First-principles data

GGA-PBE gives half-Heusler LuPtBi (space group F-43m) a heat of formation of -1.0 eV/atom.

PET-MAD-S 1.6 (machine-learned potential) gives Cd2Hg2S2TeSe (space group Pm, no. 6) (2 + 2 superlattice) a cell volume per atom of 29 Å^3/atom.

r2SCAN meta-GGA gives PdPtBiSn (space group P3m1) (1 + 1 superlattice) a cell volume per atom of 21 Å^3/atom.

GGA-PBE gives TaNbAsP (space group Pmm2, no. 25) (1 + 1 superlattice) a cell volume per atom of 17 Å^3/atom.

GGA-PBE predicts that Ta2Nb2AsP3 (space group Cm) (1 + 1 superlattice) has a cell volume per atom of 16 Å^3/atom.

GGA-PBE gives Na2Sb2S3Te (space group Cm, no. 8) a CBM effective mass of 0.22 m_0.

GGA-PBE predicts that WMoCo3Ni3 (space group P-6m2, no. 187) (1 + 1 superlattice) has a DOS within ~0.4 eV of EF of 0.944 states/eV per atom.

GGA-PBE gives BaSrTi2O6 (BST50) (space group Pmm2, no. 25) (1 + 1 superlattice) a volumetric mass density of 5.421 g cm⁻³, an average nearest-neighbour interatomic distance of 2.075 Å, an a-axis lattice constant of 3.956 Å, a lattice constant b of 7.910 Å, a lattice parameter c of 4.078 Å and a mean bond length at the Ba site for 12-fold coordination of 2.857 Å.

rSCAN gives Ti2AlN (space group P63/mmc) a DOS within ~0.4 eV of EF of 0.428 states/eV per atom.

PET-OMat-S (machine-learned potential) predicts that L10 NiPd (1 + 1 superlattice) has an incompressibility of 175 GPa.

PET-OMat-S+D3(BJ) (machine-learned potential) gives WSeS (tungsten sulfoselenide) (space group R3m, no. 160) (4 + 4 superlattice) a cell volume per atom of 19 Å^3/atom.

DFT-LDA predicts that InAlAsP (space group Pmm2) has a heat of formation of -0.4 eV/atom.